DFT results

PBEsol gives a neutral La vacancy in LaLuAl2O6 (Imm2) (40-atom cell, from the pure elements) a formation energy E_f of 13.0 eV.
HISS gives a neutral Ge-on-Al antisite in Y2FeAl4Ge2 (I4/mmm) (36-atom cell) a density of states within about 0.4 eV of the Fermi energy of 0.240 states/eV per atom.
HSE06 predicts that RbCrSe2(11-20) surface (R3m, rhombohedral) (7.6 Å thick film) has an IP of 4.0 eV.
PBEsol gives α-yttrium sulfofluoride(100) surface (P4/nmm, tetragonal) (20.5 Å thick film) a specific surface energy of 0.9 J m⁻².